Calculated properties

Crystal	Space group	System	Theory	Remark	Substitution energy [eV]
CaO6Y2Zr	R3	La-on-Y substitution (La_Y) (site 2 of 2), 1 out of 8	PBEsol	-	0.42
S4Sn3Te4Ti	C2/m	Cl-on-S substitution (Cl_S), 1 out of 12	LDA	doubtful: it includes the strain energy of another functional's geometry	-1.05